Simulation summary

We ran DFT (PBEsol) on the (105) surface of BaAl2Ge2 [I4/mmm] and found that its surface energy per unit area is 0.65 J/m2. When the Sb<sub>3</sub>AsO<sub>6</sub> (21-31) surface [R-3m, rhombohedral] is calculated with r2SCAN+rVV10, the surface energy per unit area is 0.22 J/m2. When the InGeTe<sub>2</sub> (21-34) surface [R-3m, rhombohedral] is calculated with r2SCAN+rVV10, the surface energy per unit area is 0.41 J/m2. We ran DFT (PBEsol) on the AuGa (100) surface [Pnma, orthorhombic] and found that its surface energy per unit area is 1.01 J/m2. We ran r2SCAN+rVV10 on the Y<sub>2</sub>N (0001) surface [R-3m, rhombohedral] and found that its surface energy per unit area is 1.23 J/m2. We ran r2SCAN+rVV10 on the ordered CdSb<sub>0.5</sub>As<sub>0.5</sub> (11-1) surface [P2<sub>1</sub>/c, monoclinic] and found that its surface energy per unit area is 0.58 J/m2. We ran DFT (r2SCAN) on the Ga<sub>4</sub>Si<sub>3</sub>P<sub>3</sub>N<sub>13</sub> (111) surface [P-43n, cubic] (remark: may be polar) and found that its surface energy per unit area is 2.25 J/m2. When the SbAs<sub>3</sub>O<sub>6</sub> (100) surface [P2<sub>1</sub>, monoclinic] is calculated with DFT (r2SCAN), the surface energy per unit area is 0.37 J/m2. We ran r2SCAN+rVV10 on the Hg<sub>3</sub>Se<sub>2</sub>S (112) surface [C2, monoclinic] and found that its surface energy per unit area is 0.37 J/m2. We ran DFT (r2SCAN) on the Cu<sub>4</sub>Hg<sub>2</sub>Zn (01-12) surface [R-3, rhombohedral] and found that its surface energy per unit area is 0.98 J/m2. We ran DFT (r2SCAN) on the BaPbLuTaO<sub>6</sub> (11-20) surface [R3, rhombohedral] and found that its surface energy per unit area is 1.27 J/m2. We ran DFT (LDA) on the TiNb<sub>4</sub>Al (001) surface [P4/mmm, tetragonal] and found that its surface energy per unit area is 2.15 J/m2. We ran DFT (r2SCAN) on the FeNiSb<sub>6</sub> (110) surface [Pn-3, cubic] (without spin polarization) and found that its surface energy per unit area is 0.91 J/m2. When the TiNb<sub>2</sub> (201) surface [P2<sub>1</sub>/m, monoclinic] is calculated with r2SCAN+rVV10, the surface energy per unit area is 2.72 J/m2. When the PaOs<sub>3</sub>B (221) surface [Pm-3m, cubic] is calculated with r2SCAN+rVV10, the surface energy per unit area is 3.17 J/m2. When the (112) surface of AgCl2 [I41/amd] is calculated with r2SCAN+rVV10 (remark: perhaps lowered by a distortion), the surface energy per unit area is 0.27 J/m2. When the (012) surface of LaCuO3 [Ibca] is calculated with r2SCAN+U, the surface energy per unit area is 0.75 J/m2. We ran DFT (r2SCAN) on the W<sub>3</sub>N<sub>2</sub> (01-12) surface [R-3m, rhombohedral] and found that its surface energy per unit area is 2.63 J/m2. When the (0001) surface of 4H-Ge [P63/mmc] is calculated with DFT (r2SCAN), the surface energy per unit area is 1.35 J/m2. As measured, Ge (Fd-3m) has a surface energy of 1.06 J/m² ({111} implied). We ran DFT (r2SCAN) on the (210) surface of Ba2Zn2ClF7 [P21/m] and found that its surface energy per unit area is 0.49 J/m2. We ran r2SCAN+rVV10 on the (120) surface of CuBe2BS4 [Pmn21] and found that its surface energy per unit area is 0.75 J/m2. When the (11-23) face of (SF<sub>3</sub>)(BF<sub>4</sub>) (trifluorosulfonium tetrafluoroborate) [R3, rhombohedral] is calculated with r2SCAN+rVV10, the surface energy per unit area is 0.17 J/m2. We ran r2SCAN+rVV10 on the InSn (100) surface [P4/mmm, tetragonal] and found that its surface energy per unit area is 0.53 J/m2. When the (101) surface of CsHfO2F [P4/mmm] (another cut) is calculated with r2SCAN+rVV10 (remark: may be polar), the surface energy per unit area is 2.50 J/m2. We ran DFT (r2SCAN) on the Zr<sub>5</sub>Ge<sub>3</sub> (11-22) surface [P6<sub>3</sub>/mcm, hexagonal] and found that its surface energy per unit area is 1.80 J/m2. When the WC-type zirconium monotelluride (11-20) surface is calculated with DFT (r2SCAN), the surface energy per unit area is 1.10 J/m2. We ran DFT (r2SCAN) on the LiSc<sub>3</sub>C (310) surface [Pm-3m, cubic] and found that its surface energy per unit area is 1.25 J/m2. We ran DFT (r2SCAN) on the Ca<sub>3</sub>Mg<sub>6</sub>Ge<sub>2</sub>Si<sub>3</sub> (11-22) surface [P6<sub>3</sub>/m, hexagonal] (remark: may be polar) and found that its surface energy per unit area is 0.95 J/m2. We ran r2SCAN+rVV10 on the TiRuP (20-21) surface [P-62m, hexagonal] and found that its surface energy per unit area is 2.17 J/m2. We ran DFT (r2SCAN) on the K2NiF4-type Ba<sub>2</sub>RuO<sub>4</sub> (001) surface and found that its surface energy per unit area is 0.47 J/m2. When the Tc<sub>3</sub>GaAl<sub>2</sub>Si<sub>3</sub> (001) surface [Pmmn, orthorhombic] is calculated with DFT (r2SCAN), the surface energy per unit area is 1.85 J/m2. When the PbTh<sub>7</sub>O<sub>16</sub> (111) surface [Fm-3m, cubic] is calculated with DFT (r2SCAN), the surface energy per unit area is 0.86 J/m2.